## Sb3NS3 (P63/m)
r2SCAN+rVV10 results
first-neighbor distance r(Sb–N): 2.04 Å
first-neighbor distance r(Sb–S): 2.58 Å

## C9H10N4S2 (P-1)
r2SCAN+rVV10 results
first-neighbor distance r(H–N): 1.02 Å
first-neighbor distance r(C–H): 1.08 Å
first-neighbor distance r(C–N): 1.32 Å
NN C–C separation: 1.35 Å
first-neighbor distance r(C–S): 1.73 Å

## Ba3AmTa2O9 (P-3m1)
r2SCAN meta-GGA results
first-neighbor distance r(Ta–O): 1.93 Å
first-neighbor distance r(Am–O): 2.35 Å
first-neighbor distance r(Ba–O): 2.94 Å

## La2PdGe3 (Pmm2)
r2SCAN meta-GGA results
first-neighbor distance r(Pd–Ge): 2.47 Å
NN Ge–Ge separation: 2.50 Å
first-neighbor distance r(La–Ge): 3.23 Å
first-neighbor distance r(La–Pd): 3.24 Å

## Ag4Au4Sb (I4/mmm)
r2SCAN meta-GGA results
NN Au–Au separation: 2.87 Å
first-neighbor distance r(Ag–Au): 2.88 Å
first-neighbor distance r(Au–Sb): 2.93 Å

## ScNi2As2 (P4/nmm)
r2SCAN meta-GGA results
first-neighbor distance r(Ni–As): 2.26 Å
first-neighbor distance r(Sc–As): 2.89 Å

## Ca2NiGe3 (Pmm2)
r2SCAN meta-GGA results
first-neighbor distance r(Ni–Ge): 2.27 Å
NN Ge–Ge separation: 2.47 Å
first-neighbor distance r(Ca–Ge): 3.12 Å
first-neighbor distance r(Ca–Ni): 3.17 Å

## TaNb12Sb3 (Pmmm)
r2SCAN meta-GGA results
NN Nb–Nb separation: 2.55 Å
first-neighbor distance r(Ta–Nb): 2.92 Å
first-neighbor distance r(Nb–Sb): 2.95 Å

## NbVMn4 (F-43m)
r2SCAN meta-GGA results
NN Mn–Mn separation: 2.43 Å
first-neighbor distance r(Nb–Mn): 2.87 Å
first-neighbor distance r(V–Mn): 2.87 Å

## Rb3CuO2 (P21/c)
r2SCAN meta-GGA results
first-neighbor distance r(Cu–O): 1.79 Å
first-neighbor distance r(Rb–O): 2.77 Å

## Y8C3As2 (C2/m)
r2SCAN meta-GGA results
first-neighbor distance r(Y–C): 2.46 Å
first-neighbor distance r(Y–As): 2.84 Å

## HoRh3B (Pm-3m)
r2SCAN meta-GGA results
first-neighbor distance r(Rh–B): 2.08 Å
first-neighbor distance r(Ho–Rh): 2.94 Å

## AgZn6Ga (R-3)
r2SCAN meta-GGA results
NN Zn–Zn separation: 2.55 Å
first-neighbor distance r(Zn–Ga): 2.69 Å
first-neighbor distance r(Ag–Zn): 2.72 Å

## Co2GaSe4 (Fd-3m)
r2SCAN meta-GGA results
first-neighbor distance r(Co–Se): 2.42 Å
first-neighbor distance r(Ga–Se): 2.46 Å

## Ti4Pd5 (P63/mcm)
r2SCAN meta-GGA results
first-neighbor distance r(Ti–Pd): 2.57 Å
NN Pd–Pd separation: 2.71 Å
NN Ti–Ti separation: 2.71 Å

## Rb2ZrCl8 (C2/m)
r2SCAN+rVV10 results
NN Cl–Cl separation: 2.06 Å
first-neighbor distance r(Zr–Cl): 2.47 Å
first-neighbor distance r(Rb–Cl): 3.15 Å

## Zr2FePd (P4/mmm)
r2SCAN meta-GGA results
first-neighbor distance r(Zr–Fe): 2.78 Å
first-neighbor distance r(Zr–Pd): 2.90 Å

## Li8ZrO6 (R-3)
r2SCAN meta-GGA results
first-neighbor distance r(Li–O): 1.88 Å
first-neighbor distance r(Zr–O): 2.12 Å

## VW6Mo (P4/mmm)
r2SCAN meta-GGA results
first-neighbor distance r(V–W): 2.71 Å
NN W–W separation: 2.71 Å
first-neighbor distance r(W–Mo): 2.73 Å

## CuOs2F12 (P-1)
r2SCAN+U+rVV10 results
first-neighbor distance r(Os–F): 1.84 Å
first-neighbor distance r(Cu–F): 1.91 Å

## RbGaO2 (Pbca)
r2SCAN meta-GGA results
first-neighbor distance r(Ga–O): 1.84 Å
first-neighbor distance r(Rb–O): 2.81 Å

## Bi2O3 (Pbcn)
r2SCAN meta-GGA results
first-neighbor distance r(Bi–O): 2.09 Å

## InSnO2F (P4mm)
r2SCAN+rVV10 results
first-neighbor distance r(In–F): 2.04 Å
first-neighbor distance r(In–O): 2.11 Å
first-neighbor distance r(Sn–O): 2.31 Å

## Ra2YAg5S6 (C2/m)
r2SCAN meta-GGA results
first-neighbor distance r(Ag–S): 2.40 Å
first-neighbor distance r(Y–S): 2.78 Å
first-neighbor distance r(Ra–S): 3.25 Å

## Ba5Sn2As (I4/mcm)
r2SCAN meta-GGA results
NN Sn–Sn separation: 2.95 Å
first-neighbor distance r(Ba–Sn): 3.59 Å
first-neighbor distance r(Ba–As): 3.70 Å

## Zr5Sn2Si2 (Cmce)
r2SCAN meta-GGA results
NN Si–Si separation: 2.52 Å
first-neighbor distance r(Zr–Si): 2.75 Å
first-neighbor distance r(Zr–Sn): 2.93 Å

## Ni3AlB (P63/mmc)
r2SCAN meta-GGA results
first-neighbor distance r(Ni–B): 1.98 Å
first-neighbor distance r(Ni–Al): 2.48 Å

## Sc2AlSnC (P4/mmm)
r2SCAN meta-GGA results
first-neighbor distance r(Al–C): 2.02 Å
first-neighbor distance r(Sc–C): 2.30 Å
first-neighbor distance r(Sc–Sn): 3.06 Å

## C15H11CrNO3 (P-1)
r2SCAN+rVV10 results
first-neighbor distance r(N–H): 1.01 Å
first-neighbor distance r(H–C): 1.08 Å
first-neighbor distance r(C–O): 1.16 Å
first-neighbor distance r(N–C): 1.35 Å
NN C–C separation: 1.39 Å
first-neighbor distance r(Cr–C): 1.80 Å

## ScRhCu2 (I4/mmm)
r2SCAN meta-GGA results
NN Cu–Cu separation: 2.60 Å
first-neighbor distance r(Sc–Rh): 2.60 Å

## Zr5Mn (P4/mmm)
r2SCAN meta-GGA results
first-neighbor distance r(Zr–Mn): 2.95 Å
NN Zr–Zr separation: 3.18 Å

## In2NpBr4Cl2 (C2/m)
r2SCAN+rVV10 results
first-neighbor distance r(Np–Cl): 2.57 Å
first-neighbor distance r(Np–Br): 2.77 Å
first-neighbor distance r(In–Cl): 3.16 Å